RPBE//rev-vdW-DF2 gives SiF3N(CH3)2* → SiF2N(CH3)2* + F* on the Si-terminated TaSi2(10-12) surface (remark: DFT didn't follow the whole path; the reactant is unbound in this method, so this means little) a forward activation barrier from the adsorbed reactant of 0.96 eV.

HSE06 on r2SCAN geometries predicts that an O atom (neighbours Ga at 1.88 Å (which has 4 O), Ga at 1.91 Å (4 O), Zn at 1.97 Å (3 O); 5.93 Å from the defect) at an O vacancy holding one H (charge 0; as H on metal; the missing O was bonded to 2 Ga and 2 Zn; nearest metals Zn at 1.8 Å, Zn at 2.2 Å, Ga at 2.7 Å, Ga at 3.1 Å and Ga at 3.4 Å) in amorphous indium gallium zinc oxide with an atomic ratio of In:Ga:Zn = 1:3:6 (remark: a learned potential made the glass; this form is never the stable one in HSE06) has a l = 0 component of the spin population in the atom's PAW augmentation sphere of 0.011 electrons and a p component of the local spin magnetization in the PAW sphere of 0.051 electrons.

r2SCAN-D4//ωB97X-D3(BJ) predicts that the gas-phase dissociative ionization e⁻ + C3H6 → allyl + H⁺ + 2 e⁻ (parent molecule: propene, allyl: allyl radical) has a minimum energy thermochemically required for the reaction at 0 K of 17.03 eV.

CCSD(T)//ωB97X-D3(BJ) gives the gas-phase dissociative electron attachment e⁻ + Hf(OMe)2 → Hf(OMe) + OCH3⁻ (remark: not checked against measurements) a minimum energy thermochemically required for the reaction at 0 K of 3.72 eV.

r2SCAN+rVV10 gives an N atom (bonded to 3 C, and to Mo of the surface) of intact adsorbed NEt3 on bare Mo(110) surface (adsorbed at an areal density of 0.89/nm²) a N-C bond length (min) of 1.49 Å, a longest N–C bond of 1.50 Å, a d(N–Mo_surf) of 2.50 Å and a height along the surface normal, measured from the adsorbate-free slab's topmost heavy atom of 2.6 Å.

B2GP-PLYP-D3(BJ)//ωB97X-D3(BJ) gives the gas-phase DEA reaction BrF2 + e⁻ → BrF + F⁻ (remark: not checked against measurements) a minimum energy thermochemically required for the reaction at 0 K of -2.10 eV.

B3LYP-D4/C-PCM predicts that the aqueous cleavage of the Si-O bond of Si(CH3)3-OSi(OH)3 (a cluster model of a silylated oxide or low-k film) by acid hydrolysis with H3O⁺ (3 further explicit waters, etchant at 1 mol/L, direct path with no adduct) (remark: this method missed its lab check; probably too high, as the hydronium must stay beside the bond) has a free energy rise between the two structures that determine the ωB97M-V barrier (25 °C) of 100.8 kJ/mol.

dielectric-dependent r2SCAN hybrid on r2SCAN geometries predicts that interstitial O at the perfect 60° dislocation in Si (space group Fd-3m) (Burgers vector 1/2⟨110⟩, line along ⟨110⟩, glide plane (111), core structure: glide set, with a 5/7 ring and its core atoms paired along the line, one defect per 15.4 Å of line) (remark: the same calculation in r2SCAN missed its lab check) has a segregation energy to the dislocation for charge state 0, sign chosen so that positive means attraction of 1.47 eV.

HSE06 gives La,Sc-codoped t-Hf0.5Zr0.5O2 (P42/nmc) with 3.12% La and 3.12% Sc on the cation sublattice and 1.56% of O sites vacant for charge compensation (no applied stress, one SQS realization with cell contents Hf15Zr15LaScO63) (remark: not checked against measurements; the tetragonal cell is distorted, and is tetragonal only on average) an orientationally averaged ε∞ of 4.51.

optB88-vdW//rev-vdW-DF2 gives H2O* dissociation to OH* + H* on Ni-terminated δ-Ni2Si(100) (cell axes ordered b < a < c) (remark: not checked against measurements) a surface reaction energy ΔE, each adsorbate in its own cell of -0.25 eV.

r2SCAN+rVV10//rev-vdW-DF2 gives the elementary step NH3(ads) + F(ads) → NH2(ads) + HF(ads) on CsCl-type RuSi(110) with Ru/Si termination (remark: the same calculation in rev-vdW-DF2 missed its lab check) a reaction barrier referenced to the separately adsorbed reactants of 1.57 eV.

LDA gives wurtzite AlN with Ca on 25% of the cation sites and Ge on 25% of the cation sites (stress-free, one quasi-random Al24Ca12Ge12N48 cell) a static dielectric tensor component ε11 = ε22 at constant strain (3 ∥ c) of 10.56 and an εzz (static, z ∥ c) at constant strain of 11.82.

HSE06 on r2SCAN geometries gives an O atom (bonded to 2 In, 1 Ga and 1 Zn; to 1 In, 1 Ga and 1 Zn without the defect; 3.63 Å from the defect) at an O vacancy holding one H (charge +1; as H on metal; the missing O was bonded to 1 In, 2 Ga and 1 Zn; nearest metals Ga at 2.0 Å, Ga at 2.2 Å, Zn at 2.2 Å, In at 2.6 Å and Ga at 2.9 Å) in amorphous indium gallium zinc oxide with an atomic ratio of In:Ga:Zn = 2:3:1 (remark: such values missed their lab check; a learned potential made the glass; includes a lasting rearrangement of the glass) a C_Q (e²qQ/h) of ¹⁷O of 4.07 MHz.

transition-state theory with Eckart tunneling on ωB97M-V//ωB97X-D3(BJ) gives the gas-phase reaction MoOCl4 + SiF(OH)(OSiH3)2 → MoO(OSiF(OSiH3)2)Cl3 + HCl (second reactant: a molecular model of a silanol beside a fluoride; surface modeled: silica) (remark: not checked against measurements) a common logarithm of the high-pressure limiting rate coefficient in cm³ molecule⁻¹ s⁻¹ at 100 °C of -18.5, a common logarithm of the high-pressure limiting rate coefficient in cm³ molecule⁻¹ s⁻¹ at 200 °C of -18.2, a common logarithm of the high-pressure limiting rate coefficient in cm³ molecule⁻¹ s⁻¹ at 300 °C of -17.9 and a common logarithm of the high-pressure limiting rate coefficient in cm³ molecule⁻¹ s⁻¹ at 400 °C of -17.7.

harmonic transition-state theory on optB88-vdW//rev-vdW-DF2 predicts that the surface reaction CHCHCHCHC_ads → CHCHCH_ads + CHC_ads at the Al/Ir-terminated (110) surface of IrAl (remark: the same calculation in rev-vdW-DF2 missed its lab check on barriers) has a log10(k1/s⁻¹), forward step, T = 200 °C of 4.3, a log10(k1/s⁻¹), forward step, T = 300 °C of 6.1, a log10(k1/s⁻¹), forward step, T = 400 °C of 7.3 and a log10 of the reverse reaction rate per site in s⁻¹ at unit coverages and 300 °C of 3.9.

RPBE predicts that a cluster of 5 Mo atoms on the bare ZrN(100) surface (adsorbed without reacting with the surface) (remark: the same calculation in r2SCAN+rVV10 missed its lab check; the program warned about an electronic state) has an energy of the heaped or upright form less the flat-lying form of -0.70 eV.

B2GP-PLYP-D3(BJ)//ωB97X-D3(BJ) predicts that Cl atom loss from gaseous CuCl(PH3) to form Cu(PH3) (remark: not checked against measurements) has a BDE at 0 K of 5.03 eV.

ωB97M(2)//PBE0-D3(BJ) gives the gas-phase reaction GeCl3(NEt2) → GeCl2(NEt2) + Cl a BDE at 298 K of 373.3 kJ/mol.

CCSD(T)//ωB97X-D3(BJ) predicts that the gas-phase DEA reaction GeHBr3 + e⁻ → GeBr3 + H⁻ (remark: not checked against measurements) has a minimum energy thermochemically required for the reaction at 0 K of 2.51 eV.

HSEsol gives B on Si's site next to P on Si's site in alpha-quartz SiO2 (space group P3221) (in its lowest form at each charge) (remark: the supercell may bias an open shell's anisotropy; not checked against measurements) a biaxial strain coefficient of the formation energy ((001) plane, tensile strain positive) in charge state +1, Fermi energy at the valence-band maximum of 118 meV/%, a strain derivative of the defect formation energy for uniaxial stress along [100] (tensile strain positive), charge state +1, EF at the VBM, minimum over defect orientations of 34 meV/% and a strain coefficient of the formation energy (tension positive) for uniaxial loading along [100] with free lateral relaxation, most positive over orientations, charge +1, Fermi level at EV of 63 meV/%.

r2SCAN predicts that an In atom (bonded to 6 O; 3.48 Å from the defect) at an O vacancy holding one H (charge -1; as H on metal; the missing O was bonded to 2 In and 1 Zn; nearest metals In at 1.8 Å, In at 1.8 Å, Zn at 2.0 Å, Ga at 3.0 Å and Ga at 3.4 Å) in amorphous InGaZnO4 cooled from the melt at 3 K/ps (remark: such values missed their lab check, which had only other elements; a learned potential made the glass; metals trap two of the electrons, and in HSE06 such forms are almost never as stable as charge +1) has an indium-115 quadrupolar coupling C_Q of -141 MHz and a ηQ of 0.88.

LC-ωPBE-D3(BJ)/SMD//B3LYP-D4 with no outer waters predicts that the aqueous conversion of [HfF(OH)(H2O)5]²⁺ (distorted pentagonal bipyramidal, singlet) to [HfF(OH)(H2O)4]²⁺ (octahedral, singlet) (stoichiometry completed with H₂O(l)) (remark: not checked against measurements) has a standard Gibbs free energy change at 25 °C of 7.4 kJ/mol.

B2GP-PLYP-D3(BJ)//ωB97X-D3(BJ) gives the gas-phase dissociative ionization e⁻ + RuO2Br2 → RuOBr2⁺ + O + 2 e⁻ (remark: not checked against measurements; spin-contaminated) a minimum energy thermochemically required for the reaction at 0 K of 13.70 eV.

harmonic transition-state theory on r2SCAN+rVV10//rev-vdW-DF2 predicts that the reaction CH3CCHC(CH3)O* → CH3CCHC(CH2)O* + H* on Co/Si-terminated CoSi(100) (remark: the same calculation in rev-vdW-DF2 missed its lab check on barriers; the slab's lower magnetic state isn't used) has a log10(k1/s⁻¹), forward step, T = 200 °C of 8.0, a log10(k1/s⁻¹), forward step, T = 300 °C of 8.9, a log10(k1/s⁻¹), forward step, T = 400 °C of 9.5 and a log10 of the reverse reaction rate per site in s⁻¹ at unit coverages and 300 °C of 10.9.

scalar-relativistic r2SCAN gives the isolated neutral Co–Sb diatomic system (lowest of the calculated electronic states) an energy of the next electron configuration found above the lowest at 2 Å separation of 0.08 eV and an energy of the next electron configuration found above the lowest at 2.2 Å separation of 0.04 eV.

HSE06 predicts that a Si dangling bond (backed by three Si, a centre of the Pb family) with added S near the interface of Si4O5N2/Si(001) (Si side of interface 1, d = 0.9 Å) (remark: one site in one model; the passivant also bonds to other atoms) has a total spin moment in charge state 0 of 1 μ_B, a length of the shortest bond formed by the S atom, with Si, charge state 0 of 2.132 Å, an IAO charge of the S atom, charge state 0 of -0.35 e and a largest local magnetic moment by Hirshfeld analysis, on Si, charge state 0 of 0.22 μ_B.

HSE06 on r2SCAN geometries gives a Zn atom (bonded to 4 O; 3.93 Å from the defect) at interstitial H (charge -1; as H on metal; nearest metals Zn at 1.6 Å, Zn at 1.9 Å, In at 2.9 Å, Zn at 3.0 Å and Zn at 3.0 Å) in amorphous indium-zinc oxide (1:3 In:Zn) (remark: such values missed their lab check; a learned potential made the glass; usually not the lowest form at this charge; the sign means little, as η is near 1) a C_Q (e²qQ/h) of ⁶⁷Zn of 22.2 MHz.

RPBE gives the Σ5 (210)[001] symmetric tilt grain boundary in fcc Ir (tensile test perpendicular to the GB plane at 0 K with fixed in-plane lattice parameters, 30-site bicrystal 3.9 Å wide at its narrowest, GBs 13 Å apart, E_cut = 450 eV) (remark: not checked against measurements; a rearranged structure's, as it gave way in part first, so it may depend much on the loading steps; usually a few % past an instability) a highest normal stress reached in ideal tensile deformation of 27.2 GPa.

HSE06 gives F_O–H_i in alpha-quartz GeO2 (ground-state configuration in each charge state) (remark: the pair may not be bound; it may have changed its form; not checked against measurements) a (+2/0) charge transition level above the VBM at +2% biaxial strain in the (001) plane of 3.356 eV.

harmonic transition-state theory on rev-vdW-DF2 gives the elementary step CCHCHCHO* + * → CCHCHCO* + H* on W(110) (remark: this method missed its lab check on barriers) a log10(k1/s⁻¹), forward step, T = 200 °C of 10.5, a log10(k1/s⁻¹), forward step, T = 300 °C of 11.0, a log10(k1/s⁻¹), forward step, T = 400 °C of 11.3 and a log10 of the reverse reaction rate per site in s⁻¹ at unit coverages and 300 °C of 4.3.

r2SCAN gives a Zn atom (bonded to 4 O; 3.67 Å from the defect) at an O vacancy (charge +2; the missing O was bonded to 2 In and 2 Zn; nearest metals In at 2.0 Å, In at 2.2 Å, Zn at 2.7 Å, Zn at 3.2 Å and Zn at 3.7 Å) in amorphous In-Ga-Zn oxide (In:Ga:Zn = 1:3:2) (remark: not checked against measurements; a learned potential made the glass; without the cell's charged background, about 0.2 eV higher per unit of positive charge; with the core hole its sign may differ) a ΔEB(Zn 1s, initial state) with respect to the pristine-film Zn average of 0.65 eV and a change in the atom's initial-state Zn 1s binding energy on introducing the defect of 0.35 eV.

ωB97M-V/SMD//B3LYP-D4 predicts that the first intermediate in the aqueous cleavage of the Si-O bond of Si(OH)3-OZr(OH)3 (a cluster model of a silicate of Zr) by HF2⁻ (3 further explicit waters, etchant at 1 mol/L, associative path; at this point: adduct) has a Si(central)–O(leaving) Wiberg index of 0.70, a q_IAO(central Si) of 1.89 e, a leaving O atom charge (IAO) of -0.93 e and a WBI of the newly formed Si–F bond of 0.46.